| Formula | Symmetry | Theory | Result |
|---|---|---|---|
| PTi2 | Pnma, #62 | r2SCAN, intrinsic part, bands filled at 300 K | spin Hall conductivity in r2SCAN with the spin along its own flow 19 ħ/e S/cm; spin Hall conductivity in r2SCAN -44 ħ/e S/cm |
| MgRu2Sc3 | P4/mmm, #123 | r2SCAN, from the optical spectrum | plasma energy of the free electrons 4.68 eV |
| Mo2RuSe4 | P-1, #2 | r2SCAN+rVV10 | density 6.81 g/cm³; energy above competing phases -14 meV/atom; cohesive energy 4.87 eV/atom |
| Ge2S6Si | Ibam, #72 | r2SCANh | net moment 0.00 μB per atom |